When Cs3Ge5H (space group P6_3/mmc) is calculated with r2SCAN+rVV10, the magnetic moment is 0.00 Bohr magnetons per atom.